La<sub>2</sub>GaSi<sub>3</sub> (space group Fmmm), K-on-La substitution (next to 4 Ga and 8 Si), 12.5% K
functional: SG4
density of electronic states g(E) within roughly 0.4 eV on either side of the Fermi level: 0.515 states/eV per atom

Pd<sub>3</sub>Ni<sub>4</sub>Ge<sub>4</sub> (space group Imm2)
functional: HSE03
density of electronic states g(E) within roughly 0.4 eV on either side of the Fermi level: 0.312 states/eV per atom

MgLaPt (space group P4/nmm)
functional: r²SCAN
density of electronic states g(E) within roughly 0.4 eV on either side of the Fermi level: 0.646 states/eV per atom

MnAl6 (space group Cmcm)
functional: HSEsol
density of electronic states g(E) within roughly 0.4 eV on either side of the Fermi level: 0.209 states/eV per atom